Simulation summary

Formula; Case; Method; Remark; Nα − Nβ at R = 0.2 Å; Nα − Nβ at R = 0.25 Å
pair of neutral B and Pt atoms in vacuum; different orbitals for different spins, lowest state found; scalar-relativistic CCSD(T); unlike r2SCAN's; 1; 1